{"formula": "HCOOH on the (0001) face of ruthenium precovered by 1,3-cyclohexadiene at 1.3 per nm²", "case": "1.59 nm² cell, chd: 1,3-cyclohexadiene", "xc": "optB88-vdW//rev-vdW-DF2", "remark": "the same calculation in rev-vdW-DF2 missed its lab check on clean surfaces; the search may have missed a lower arrangement of the layer; the clean surface's cell may differ in width", "adsorption energy relative to that on the clean surface (positive = destabilized) [eV]": 0.03}